Simulation summary

polar o-ZrO2 with 3.12% of the cations replaced by Ca and 1.56% of the O sites left vacant as compensation, (111) film, +2% biaxial strain, one Zr31CaO63 SQS by r2SCAN+rVV10 -> mean Born effective charge of Ca 2.53 e, mean Born effective charge of Zr 5.34 e, mean Born effective charge of O -2.67 e
polar orthorhombic (Pca21) HfO2 with Ca on 9.38% of the cation sites and compensating vacancies on 4.69% of the O sites, stress-free, one quasi-random Hf29Ca3O61 cell by r2SCAN+rVV10 (remark: the polar phase is strongly distorted; a more distorted form of the stress-free polar phase is lower) -> mean Born effective charge of Ca 2.53 e, mean Born effective charge of Hf 5.11 e, mean Born effective charge of O -2.55 e